At the PBEsol level, a lone Cu adatom on 1.5% biaxially compressed Rh(111) shows a distance to the nearest Rh atom (at the easiest hop's saddle) of 2.40 Å, a height above the clean surface's outermost atom (at the easiest hop's saddle) of 1.96 Å, a Bader charge (at the easiest hop's saddle) of 0.19 e and a magnitude of its Hirshfeld spin moment (at the easiest hop's saddle) of 0.00 μB.